Computed values

With HSE, we obtain for B₂PS in P3̄m1 a calculated VBM–CBM gap of 1.68 eV.
With GGA-PBEsol, we obtain for half-Heusler HfPdSn in F4̄3m a calculated VBM–CBM gap of 0.41 eV.
Calculations on rock-salt baria in Fm3̄m with HSE yield a calculated VBM–CBM gap of 3.30 eV. Experimentally, BaO (Fm-3m) has a band gap of 3.9 eV.
Calculations on LiCrVCl₆ in R3 with r²SCAN+rVV10 yield a calculated VBM–CBM gap of 0.78 eV.
With HSE, we obtain for Pb₃Nb₄O₁₃ in R3m a calculated VBM–CBM gap of 3.94 eV. Experiment gives Pb3Nb4O13 (phase not stated) a band gap of 2.95 eV.
Calculations on Ra₂PbSn₂S₅ in P1̄ (start: r²SCAN) with GW (G₀W₀@r²SCAN) yield a calculated VBM–CBM gap of 2.30 eV.
With HSE, we obtain for zinc fluorogermanate (ZnGeF₆) in R3̄ a calculated VBM–CBM gap of 7.27 eV.
Calculations on SrTh₂O₂N₂ in R3̄m with HSE yield a calculated VBM–CBM gap of 2.83 eV.
Calculations on Na₂TiO₃ in Cmc2₁ with DD-r²SCANH yield a calculated VBM–CBM gap of 7.72 eV.
With DD-r²SCANH with spin-orbit coupling, we obtain for TlOBr in R3̄m a calculated VBM–CBM gap of 1.39 eV.
With r²SCAN, we obtain for Gd₂NiPd₃Sn₂ in Pn3̄m a calculated VBM–CBM gap of 0.00 eV.
Calculations on KV2O4 in Pmmn with r²SCANh yield a calculated VBM–CBM gap of 1.11 eV.
With r²SCAN+rVV10, we obtain for K₂MgP₂ in P4̄2₁m a calculated VBM–CBM gap of 1.59 eV.
With r²SCAN, we obtain for ScVNiAl in F4̄3m a calculated VBM–CBM gap of 0.00 eV.
Calculations on lithium magnesium borate (LiMgBO₃) in P1̄ with HSE yield a calculated VBM–CBM gap of 6.62 eV.
Calculations on Eu₃Cu₂Zn₂P₄ in P3̄m1 with r²SCAN yield a calculated VBM–CBM gap of 0.00 eV.